EtOH adsorbed on bare NiAl(110), coverage 1.08 per nm², intact / r2SCAN+rVV10 (remark: this method missed its lab check) / adsorption energy (negative if bound) -0.88 eV
WCl5 adsorbed on the fluorinated α-Al2O3(0001) surface with a bridging F density of 15.3 nm⁻², coverage 0.73 per nm², intact / HSE06-D3//r2SCAN+rVV10 (remark: not checked against measurements) / adsorption energy (negative if bound) -0.59 eV